Computed values

With DFT-r2SCAN, we obtain for K2HgSnS4 (I-42m) a bulk modulus B of 26 GPa.